the reaction CH3OH* → CH3O* + H* on Ir(111) precovered with 1.9 acac per nm², 1.61 nm² cell, acac: acetylacetonate by harmonic transition-state theory on RPBE//rev-vdW-DF2 (remark: the barrier may be too high, as the path starts above the reactants' lowest state) -> log10 of the backward rate constant in site⁻¹ s⁻¹ at 300 °C and unit coverages 9.5